With GGA-PBE, we obtain for Ba<sub>2</sub>TiSnO<sub>6</sub> (Pmm2) an electron effective mass of 0.35 m_0. With optB88-vdW, we obtain for HfPtSe3Te (P3m1) (+1% biaxial strain in the (0001) plane) a DOS within ~0.2 eV of E<sub>F</sub> of 0.144 states/eV per atom, a strain-induced change in total energy of 2.119 meV/atom and a mean in-plane stress (negative in compression) of 1.302 GPa. Calculations on ordered Sc<sub>0.25</sub>Ga<sub>0.25</sub>Al<sub>0.5</sub>N (Cm) with PET-OMat-S (machine-learned potential) (remark: without LO-TO splitting) yield a top zone-centre optical mode of 696 cm⁻¹. Calculations on MnPd<sub>2</sub>Sb (Fm-3m) (on the lattice of MnNi2Sb) with SevenNet-l3i5 (machine-learned potential) yield an elastic stiffness constant C<sub>11</sub> of 322.5 GPa, an elastic stiffness constant C<sub>12</sub> of 383.2 GPa and an elastic stiffness constant C<sub>44</sub> of 92.66 GPa. With r²SCAN, we obtain for Hf<sub>2</sub>TiVN<sub>4</sub> (P4mm) (at 4 GPa) a cell length a of 3.084 Å, a c lattice constant of 8.727 Å, a calculated density of 10.24 g/cm3, an average nearest-neighbor distance of 2.071 Å, a minimum distance from Hf to its nearest neighbors of 2.071 Å and a maximum distance from Hf to its first-shell neighbors of 2.354 Å. With GGA-PBE, we obtain for infinite-layer SrFeO<sub>2</sub> (P4/mmm) a formation energy per atom of -1.94 eV/atom. Calculations on ordered In<sub>1.5</sub>Al<sub>0.5</sub>O<sub>3</sub> (R3) (+2% biaxial strain in the (10-10) plane, other dimensions held) with LDA yield a mean in-plane stress (negative in compression) of 7.689 GPa. Calculations on RuCuAl<sub>2</sub> (Amm2) with GGA-PBE yield a DOS within ~0.4 eV of E<sub>F</sub> of 0.330 states/eV per atom.